Calculated properties

formula & symmetry & case & method & remark & surface energy [J/m²] \\
\hline
(101̄0) Rb₂NaIrBr₆ surface & P3̄m1, No. 164 & 19.1 Å thick film & r2SCAN meta-GGA & - & 0.11 \\
(100) BaZn₂Al₅ surface & Immm, No. 71 & 4.2 Å thick film & DFT (PBEsol) & - & 0.84 \\
(110) Pd₂Ag₂Al surface & I4/mmm, No. 139 & 6.1 Å thick film & MS0 & doubtful: it includes the strain energy of another functional's geometry & 1.32 \\
Y4N3 & I4/mmm & (100) surface, 4.9 Å film & SOGGA & doubtful: it includes the strain energy of another functional's geometry & 1.11 \\